Crystal  System  Method  Remark  +1/0 CTL referenced to the VBM of amorphous Al₂O₃ [eV]
near-interface oxygen vacancy in a-Al₂O₃/a-SiO₂  0.1 Å into the amorphous SiO2 from interface 2, at a site bonded to 1 Al + 1 Si  HISS  one site in one model; a metastable level in HSE06; includes a wider rearrangement of the stack; not converged with the cell's size; the same calculation in HSE06 missed its lab check  2.21